DFT-r2SCAN gives HgKRbBr4 in Cmcm a cell volume per atom of 41.2 Å³/atom. BEEF-vdW predicts that SnCo2Na2Se5 in C2 has a net magnetic moment μ of 0.00 μB/atom. r²SCAN+rVV10 gives InNdSb2 in C222_1 a cell volume per atom of 28.4 Å³/atom. PET-MAD, harmonic (on a structure that the potential relaxed and DFT didn't) gives Cu2Te3 in Immm a lowest zone-center optical phonon frequency (MLIP, imaginary shown as negative) of -19 cm^-1, a maximum phonon frequency at Γ from a machine-learned interatomic potential (no NAC) of 171 cm^-1, a MLIP-predicted frequency of the softest cell-doubling mode (negative for an unstable mode) of -37 cm^-1, a most negative phonon frequency (MLIP, 0 if no imaginary modes) of -37 cm^-1 and a highest phonon wavenumber calculated with a machine-learning force field of 174 cm^-1. DFT-HSE06 gives K2CoO3 in C2/m a net magnetic moment μ of 0.00 μB/atom. DFT-PBE predicts that ULi6N4 in P-42m (no spin) has a mass density of 4.43 g/cc and a crystal binding energy relative to isolated atoms of 3.91 eV per atom. DFT-HSE06 gives Zn2Mg4Sr3N6 in P-3m1 a computed band gap of 2.25 eV. DFT-r2SCAN gives AuPtGd in Pnma (remark: the magnetic order is undecided) a net magnetic moment μ of 0.00 μB/atom.